Calculated properties

r²SCAN on HSE06 geometries predicts that Mg on B's site next to a vacancy of N in BN in F-43m (charge -1, spin 1/2, about Cs symmetry, nucleus: B with 4 N at 1.54 to 1.57 Å, 2.45 Å from the atom with the most spin, mean of 2 alike) has a quadrupole coupling eQVzz/h of ¹¹B of -0.21 MHz and a net spin on the atom (in its Voronoi cell) of 0.020 electrons.